Computed values

Compound & Space group & Functional & Result \\
\hline
SrCdAsI & R-3m & HISS & theoretical minimum direct energy gap 1.749 eV \\
dolomite-type SrMgC2O6 & - & HSEsol & cell volume per atom 11.2 Å³/atom \\
Na4Zn & I4/mmm & PET-OMAD-S (machine-learned potential) & elastic stiffness coefficient c44 7.37 GPa; Voigt-Reuss-Hill Poisson ratio ν_VRH 0.299; speed of sound (longitudinal, polycrystalline) 3.138 km s⁻¹; polycrystalline shear wave velocity 1.680 km s⁻¹; Debye temperature (elastic) 179.2 K \\
Ni2AuSn & Fm-3m & DFT-r2SCAN & incompressibility 167 GPa \\